Formula & System & Theory & Remark & Energy relative to the wurtzite phase [meV per formula unit] \\
\hline
h-BN-like ZnO with 25% Mg substitution on the cation sublattice, layers constrained to be planar & stress-free, one quasi-random Zn36Mg12O48 cell & DFT (LDA) & not checked against measurements & 69.8 \\
rock salt GaN with Ca on 8.33% of the cation sites and Ta on 4.17% of the cation sites & stress-free, one quasi-random Ga42Ca4Ta2N48 cell & r²SCAN+rVV10 & this method missed its lab check & 680.1 \\
layered hexagonal (held flat) GaN with Ti on 12.5% of the cation sites and compensating vacancies on 4.17% of the cation sites & stress-free, one quasi-random Ga40Ti6N48 cell & DFT (PBEsol) & not checked against measurements & 315.6 \\
layered hexagonal (held flat) AlN with Sc on 45.8% of the cation sites & stress-free, one quasi-random Al26Sc22N48 cell & DFT (r2SCAN) & not checked against measurements & 31.9 \\
layered hexagonal (held flat) GaN with Ca on 16.7% of the cation sites and Hf on 16.7% of the cation sites & stress-free, one quasi-random Ga32Ca8Hf8N48 cell & DFT (PBEsol) & not checked against measurements & 217.1 \\
zinc blende Al0.75Sc0.25N with B on 4.17% of the cation sites & stress-free, one quasi-random Al34Sc12B2N48 cell & HSE06 on r²SCAN+rVV10 geometries & not checked against measurements & 96.1 \\
Li+V co-substituted AlN in the zinc blende structure (cation site fractions: Li 16.7%, V 16.7%) & stress-free, one quasi-random Al32Li8V8N48 cell & r²SCAN+rVV10 & not checked against measurements; a structure wasn't relaxed in its final electronic state; a structure has almost no gap, so the k-mesh may be too coarse; an electronic state is unsure; sensitive to the k-mesh or electronic state & 15.5 \\
Ca+Zr co-substituted GaN in the zinc blende structure (cation site fractions: Ca 4.17%, Zr 4.17%) & stress-free, one quasi-random Ga44Ca2Zr2N48 cell & DFT (r2SCAN) & not checked against measurements & 34.8 \\
layered h-AlN (constrained to planar sheets) & stress-free & DFT (PBEsol) & not checked against measurements & 184.7 \\
layered hexagonal (held flat) GaN with Y on 16.7% of the cation sites & stress-free, one quasi-random Ga40Y8N48 cell & DFT (PBEsol) & not checked against measurements & 331.8 \\
magnesium-doped cubic rocksalt Al$_{0.67}$Sc$_{0.33}$N (12.5% of cation sites) with a compensating nitrogen deficiency of 4.17% of the N sites & stress-free, one quasi-random Al26Sc16Mg6N46 cell & DFT (PBEsol) & the same calculation in r2SCAN+rVV10 missed its lab check & -48.8 \\
In-doped zinc-blende Ga$_{0.75}$Sc$_{0.25}$N (2.08% of cations replaced) & stress-free, one quasi-random Ga35Sc12InN48 cell & HSE06 on r²SCAN+rVV10 geometries & not checked against measurements & 57.7 \\
zinc blende AlN with B on 25% of the cation sites & stress-free, one quasi-random Al36B12N48 cell & DFT (PBEsol) & not checked against measurements & 76.0 \\
(Ca, Zr) co-doped layered hexagonal AlN with 16.7% Ca and 16.7% Zr on the cation sites, layers held flat & stress-free, one quasi-random Al32Ca8Zr8N48 cell & r²SCAN+rVV10 & not checked against measurements & 162.5 \\
Ca+Ti co-substituted AlN in the zinc blende structure (cation site fractions: Ca 25%, Ti 25%) & stress-free, one quasi-random Al24Ca12Ti12N48 cell & DFT (LDA) & not checked against measurements & 148.2 \\
zinc blende Al0.67Sc0.33N with In on 12.5% of the cation sites & stress-free, one quasi-random Al26Sc16In6N48 cell & DFT (r2SCAN) & not checked against measurements & 93.5 \\
Ga-doped zinc-blende AlN (83.3% of cations replaced) & stress-free, one quasi-random Ga40Al8N48 cell & DFT (LDA) & not checked against measurements & 13.4 \\
(Mg, Nb) co-doped layered hexagonal GaN with 4.17% Mg and 2.08% Nb on the cation sites, layers held flat & stress-free, one quasi-random Ga45Mg2NbN48 cell & DFT (r2SCAN) & not checked against measurements & 437.3 \\
h-BN-like Al$_{0.67}$Sc$_{0.33}$N with 2.08% In substitution on the cation sublattice, layers constrained to be planar & stress-free, one quasi-random Al31Sc16InN48 cell & DFT (PBEsol) & not checked against measurements & 44.8 \\
zinc-doped cubic rocksalt GaN (12.5% of cation sites) with a compensating nitrogen deficiency of 4.17% of the N sites & stress-free, one quasi-random Ga42Zn6N46 cell & DFT (LDA) & the same calculation in r2SCAN+rVV10 missed its lab check & 742.2 \\
Er-doped zinc-blende GaN (4.17% of cations replaced) & stress-free, one quasi-random Ga46Er2N48 cell & r²SCAN+rVV10 & not checked against measurements & 19.6 \\
zinc blende Al0.67Sc0.33N with Mg on 8.33% of the cation sites and O on 8.33% of the anion sites & stress-free, one quasi-random Al28Sc16Mg4N44O4 cell & DFT (LDA) & not checked against measurements & 118.8 \\
NaCl-type Al$_{0.67}$Sc$_{0.33}$N with Ge on 18.8% of cation sites, compensated by 6.25% cation-site vacancies & stress-free, one quasi-random Al20Sc16Ge9N48 cell & HSE06 on r²SCAN+rVV10 geometries & the same calculation in r2SCAN+rVV10 missed its lab check & 152.8 \\
rock salt ZnO with Cd on 41.7% of the cation sites & stress-free, one quasi-random Zn28Cd20O48 cell & HSE06 on r²SCAN+rVV10 geometries & the same calculation in r2SCAN+rVV10 missed its lab check & 190.0 \\